{"compound": "amorphous HfO2 with 6.7 OH per nm²", "system": "reaction O-[C3H9Si]* + HfI4 → O-HfI3* + [C3H9Si]I at a full inhibitor layer of (dimethylamino)trimethylsilane (bound by SiMe3(NMe2) + H* → SiC3H9* + C2H7N; 2.5 per nm²), 1.19 nm² cell, gas at 10 Pa", "method": "transition-state theory on ωB97M-V//r2SCAN+rVV10", "remark": "not checked against measurements; from a constrained structure, not a true saddle; one patch of a glass that a learned potential made; with estimated vibrations", "log10 of the net turnover frequency in s⁻¹ at 150 °C, neglecting competing reactions": 1.8, "log10 of the net turnover frequency in s⁻¹ at 250 °C, neglecting competing reactions": 3.1, "log10 of the net turnover frequency in s⁻¹ at 350 °C, neglecting competing reactions": 2.3}
{"compound": "a-SiO₂ slab with 4.1 surface OH per nm²", "system": "reaction [C6H5O3P]H* + MoCl5 → [C6H5O3P]MoCl4* + HCl at a full inhibitor layer of phenylphosphonic acid (bound by PhPO3H2 + OH* → PC6H6O3* + H2O; 3.4 per nm²), less one molecule per cell,, lateral cell area 1.45 nm², under 10 Pa of gas", "method": "transition-state theory on HSE06-D3(BJ)//r2SCAN+rVV10", "remark": "not checked against measurements; a chelated product may be lower; from a constrained structure, not a true saddle; one patch of a glass that a learned potential made; the products lie above the transition state; the slab has a lower form; with estimated vibrations", "log10 of the net turnover frequency in s⁻¹ at 250 °C, neglecting competing reactions": -6.3, "log10 of the net turnover frequency in s⁻¹ at 400 °C, neglecting competing reactions": -1.3, "log10 of the net turnover frequency in s⁻¹ at 550 °C, neglecting competing reactions": 0.1}